DFT results

Calculations on a substitutionally disordered alloy of Cu2CdSiSe1.5S2.5 (space group Pmn2_1, #31) with DFT-r2SCAN yield a ΔEf of -0.6 eV per atom.

Calculations on the (100) surface of NH4AsO2 (space group P21/c) (ending in H over NH2O, from the bulk band edges) with DFT-HSE06 yield a VBM depth below vacuum of 5.7 eV.

With DFT-r2SCAN, we obtain for the (11-1) surface of monoclinic Ag3F8 (space group P2_1/c, #14) (terminated by a half layer of F, with F, Ag, a half layer of F and F beneath) a γ_surf of 0.2 J m-2.

Calculations on Te-site N in monoclinic Ag2Al2TeSe3 (space group C2, #5) (Δμ at the growth limit of lowest defect ΔHf) with r2SCAN+rVV10 with HSE06 band edges yield an energy of defect formation with the Fermi level at the gap centre of 2.26 eV.